First-principles data

Calculations on one impact of a neutral 25 eV Ne atom on a-SiO2 (free OH areal density 1.4 nm⁻²) (incidence along the surface normal, lateral distance 0.34 Å to the O atom 0.6 Å below the top and 1.46 Å to the Si atom 1.2 Å below the top, slab temperature 0 K, at peak projectile force) with r²SCAN (remark: not checked against measurements; one trajectory, not a mean; a learned potential made the glass) yield an E_pot − E_pot(slab at rest, projectile at ∞) of 11.56 eV.
Calculations on one impact of a neutral 5 eV F atom on clean Si(100) surface with the p(2×2) buckled-dimer reconstruction (perpendicular incidence, nominal impact point 0.1 Å from the topmost Si, incidence axis 0.10 Å from Si in the top layer and 1.82 Å from Si 1.4 Å below that layer, Ts = 0 K, evaluated at the projectile's force maximum) with r2SCAN+rVV10 on r2SCAN geometries (remark: not checked against measurements; one trajectory, not a mean) yield an E_pot − E_pot(slab at rest, projectile at ∞) of 1.43 eV.